When a sheet of CdI2 (+1% biaxial strain in its plane) is calculated with GGA-PBEsol, the lowest optical phonon at the zone centre (negative if imaginary) is 51.44 cm⁻¹.